DFT results

With HSE06-D3(BJ)//r2SCAN+rVV10, we obtain for the etch step (*Ge)SiCl3 + HF(g) + H2O(g) → *GeH + H2O(g) + SiCl3F(g) (HF breaking the last Si-Ge back bond, with H2O as the proton's relay) on H/Ge(111) at a coverage of one H on every top-layer Ge atom (1.25 nm² cell) (remark: not checked against measurements) a pre-reaction coadsorption energy of the two molecules (negative values indicate binding) of -0.75 eV, an energy of the separated products relative to the separated reactants of -0.46 eV, an adsorbed product complex energy with respect to the isolated reactants of -0.96 eV and a ΔE_des for removal of both gas-phase products of 0.50 eV. Calculations on the etch step (*O)Si(OH)3 + H2O(g) + NH3(g) → *OH + NH3(g) + Si(OH)4(g) (H2O breaking the last Si-O back bond, with NH3 as the proton's relay; once the site has reacted with 2 H2O) on amorphous SiO2 slab terminated with OH at an areal density of 4.1 nm⁻² (at the Si that starts bonded to O at 1.60, O at 1.61, O at 1.63 and O at 1.64 Å, whose 1.63 Å bond breaks, 1.45 nm² cell) with HSE06-D3(BJ)//r2SCAN+rVV10 (remark: not checked against measurements; one patch of a glass that a learned potential made; one site of one small amorphous model; the reference surface relaxed to a lower form; the surface is metastable, as it has a lower form) yield a pre-reaction coadsorption energy of the two molecules (negative values indicate binding) of -1.46 eV, an energy of the separated products relative to the separated reactants of 0.93 eV, a ΔE on going from isolated reactants to isolated products at the preferred site among those tested of 0.80 eV, an adsorbed product complex energy with respect to the isolated reactants of -1.11 eV and a ΔE_des for removal of both gas-phase products of 2.04 eV. Calculations on the etch step (*N)2(*NH)Si(OCH3) + HF(g) + H2O(g) → (*N)2SiF(OCH3)···*NH2 + H2O(g) (HF adding across the Si-N back bond (to *NH), with H2O as the proton's relay) on β-Si3N4(0001) slab capped with 6.0 NH2/nm² and 6.0 NH/nm² (1.50 nm² cell) with HSE06-D3(BJ)//r2SCAN+rVV10 (remark: not checked against measurements) yield a pre-reaction coadsorption energy of the two molecules (negative values indicate binding) of -1.33 eV. Calculations on the etch step (*Si)2(*SiH)SiH + H2O(g) + H2O(g) → (*Si)2SiH(OH) + *SiH2 + H2O(g) (H2O breaking the Si-Si dimer bond, with a second H2O as the proton's relay) on dimer-reconstructed Si(100)-(2×1) surface with each dimer atom capped by one H (1.18 nm² cell) with HSE06-D3(BJ)//r2SCAN+rVV10 (remark: not checked against measurements) yield a ΔE_co-ads of the two molecules prior to reaction (negative means binding) of -0.59 eV. Calculations on the etch step (*Ge)(*Si)SiF2 + HF(g) + H2O(g) → (*Ge)SiF3 + *SiH + H2O(g) (HF breaking the Si-Si back bond, with H2O as the proton's relay; once the site has reacted with 1 HF) on Si0.5Ge0.5(100)-(2×1):H (one H per dimer atom) (at the Si that starts bonded to F at 1.60, F at 1.61, Si at 2.35 and Ge at 2.39 Å, whose 2.35 Å bond breaks, 1.22 nm² cell) with RPBE//r2SCAN+rVV10 (remark: not checked against measurements; one random arrangement of the alloy) yield a pre-reaction coadsorption energy of the two molecules (negative values indicate binding) of -0.14 eV, an energy of the separated products relative to the separated reactants of -0.81 eV, an adsorbed product complex energy with respect to the isolated reactants of -0.56 eV and an E_des of the gaseous product of -0.25 eV.